Computed values

| Formula | Symmetry | System | Theory | Result |
|---|---|---|---|---|
| Pb3TeO6 | Cmcm, orthorhombic | - | rev-vdW-DF2 | crystal density 6.812 g/cm3; mean distance to the closest neighbouring atom 2.077 Å; lattice parameter along the a axis 11.02 Å; unit-cell parameter b 12.43 Å; length of lattice vector c 6.018 Å; ⟨d_NN⟩ (Te site, 4-fold coordination) 1.855 Å |
| CdPbO2 | P21/m, monoclinic | - | DFT (PBEsol) | crystal density 7.803 g/cm3; mean distance to the closest neighbouring atom 2.198 Å; β (conventional cell) 99.79 deg |
| LiAg2Cd | Fm-3m | - | DFT (PBEsol) | crystal density 8.226 g/cm3; mean distance to the closest neighbouring atom 2.801 Å; lattice parameter along the a axis 6.468 Å; ⟨d_NN⟩ (Li site, 8-fold coordination) 2.801 Å |
| HfTaSi2 | Pmmm, orthorhombic | - | DFT (PBEsol) | crystal density 10.67 g/cm3; mean distance to the closest neighbouring atom 2.639 Å; lattice parameter along the a axis 3.682 Å; unit-cell parameter b 3.781 Å; length of lattice vector c 4.645 Å; ⟨d_NN⟩ (Hf site, 12-fold coordination) 2.866 Å |
| Co3Te4 | Fd-3m, cubic | +3% biaxial strain in the (001) plane | DFT (PBE) | crystal density 7.550 g/cm3; mean distance to the closest neighbouring atom 2.487 Å; shortest Te nearest-neighbour distance 2.457 Å; maximum distance from Te to its first-shell neighbors 2.598 Å; strain along the (001) plane normal -3.159 % |
| ordered ZnTe0.75Se0.25 | Pm-3m, cubic | - | DFT (PBEsol) | crystal density 6.985 g/cm3; mean distance to the closest neighbouring atom 2.780 Å; lattice parameter along the a axis 5.561 Å; ⟨d_NN⟩ (Zn site, 6-fold coordination) 2.780 Å |
| Cs2AgSbBr6 | P4/mmm | P4/mmm order with 67% unlike pairs | DFT (PBEsol) | crystal density 4.744 g/cm3; mean distance to the closest neighbouring atom 2.995 Å |
| Au5Ni3Sn8 | P-3m1, trigonal | - | DFT (PBEsol) | crystal density 10.98 g/cm3; mean distance to the closest neighbouring atom 2.641 Å; lattice parameter along the a axis 4.147 Å; length of lattice vector c 21.43 Å; ⟨d_NN⟩ (Ni site, 8-fold coordination) 2.629 Å |